DFT results

Formula  System  Method  Remark  Areal density of contacts from the film's Sc to the electrode's V [per nm²]  Shortest length of contacts from the film's Sc to the electrode's V [Å]  Mean length of contacts from the film's Sc to the electrode's V [Å]
capacitor at V = 0 (film: wurtzite Ga0.67Sc0.33N (0001), both electrodes: VN (111) with V termination)  8 cation planes thick, ordered alloy with zigzag chains of the rarer cation, rock-salt VN strained to fit the film, single domain, at the interface that the polarization points toward  r2SCAN+rVV10  not checked against measurements; an interface reacted; the film reconstructed here  10.6  2.94  2.95